polar orthorhombic (Pca21) Hf0.5Zr0.5O2 with Al on 12.5% of the cation sites and Mo on 6.25% of the cation sites, stress-free, one quasi-random Hf13Zr13Al4Mo2O64 cell, single domain, axis 1 the long one and 3 along the polarization as counted from fluorite
functional: LDA
remark: not checked against measurements
d33,f of a substrate-clamped film along the c axis: -8.19 pm/V

Ca-Ti co-doped wurtzite GaN with 8.33% Ca and 8.33% Ti on the cation sites, (0001) film, ε_xx = ε_yy = 0%, single SQS cell (Ga40Ca4Ti4N48), single ferroelectric domain
functional: PBEsol
remark: the same calculation in r2SCAN+rVV10 missed its lab check
effective d33 of a film clamped by its substrate, along the film normal: 3.99 pm/V

Zn-Hf co-doped wurtzite GaN with 8.33% Zn and 8.33% Hf on the cation sites, (0001) film, ε_xx = ε_yy = +2%, single SQS cell (Ga40Zn4Hf4N48), single ferroelectric domain
functional: r²SCAN
remark: the same calculation in r2SCAN+rVV10 missed its lab check
effective d33 of a film clamped by its substrate, along the film normal: 4.87 pm/V